First-principles data

Calculations on gaseous Te(vinyl)Cl with PBE0-D3(BJ) yield a dipole moment of the molecule, μ of 1.92 D, a HOMO level of -6.21 eV, a computed ΔE_HOMO-LUMO of 3.85 eV, a ZPE of 112.6 kJ/mol, a standard molar entropy S°_m(298 K) of 329 J/(mol K) and an ω of the strongest IR band (harmonic) of 1655 cm-1.

Calculations on gaseous ScI2 (name: scandium diiodide) with ωB97M-V without VV10//ωB97X-D3(BJ) yield a permanent dipole moment (PDM) of 0.14 D.